PdAuZn10 (C2/m) / DFT-r2SCAN / mean distance from the Au site to its 12 nearest neighbours: 2.745 Å